First-principles data

We ran the study of a defect (r2SCAN, against HSE06's band edges) on a Cu-for-Zn substitution (Cu_{Zn}) in orthorhombic Sr₂ZnS₃ (#62) and found that its ΔHf of the defect at EF = E_VBM + Eg/2 in its most favorable growth limit is -0.23 eV.

We ran r2SCAN+rVV10 on the (010) surface of Zn4TeSe3 (Pmm2) and found that its semi-local DFT electron affinity (EA) is 3.93 eV and its depth of the valence band maximum below the vacuum level in semilocal DFT is 5.48 eV.

We ran r²SCAN on the (110) facet of cubic Er₃Cu₃Sb₄ (#220) and found that its ΔE_ads of undissociated CH₄ at the r²SCAN level is -0.38 eV.

In the lab, InTaO4 (wolframite, P2/c) shows a bulk modulus of 179 GPa. We ran r²SCAN on InTaO4 (Pbcn) and found that its bulk modulus K is 219 GPa.

When rhombohedral Mn₁₂Ge₅ (#155) is calculated with r²SCAN, the ΔEf is -0.1 eV per atom.

When tetragonal Sn₅SbTe₄ (#139) is calculated with r2SCAN+rVV10, the elongation of the crystal's equilibrium form is 1, the equilibrium crystal shape (ECS) flatness is 1.13, the dominant facet family's share of the equilibrium crystal shape (ECS) area is 26 %, the ⟨γ⟩_Wulff is 0.385 J/m^2, the 5 nm particle formation energy is -0.118 eV per atom and the equilibrium crystal shape (ECS) sphericity Ψ is 0.93.

When Mg in an interstitial position (Mgᵢ) in rhombohedral NiGe₆₄ (#166) is calculated with r²SCAN, the voltage for inserting one magnesium atom is -0.80 V, the effective volume of one added magnesium atom is 20.5 Å³ and the difference in total cell magnetic moment (with minus without one interstitial Mg atom) is 0.00 μ_B.

We ran r²SCAN on rhombohedral Ba₄PdO₆ (#167) and found that its atomic volume is 17 Å³ per atom.